First-principles data

[PBE] VMoGe4 in #180: formation energy per atom = -0.1 eV per atom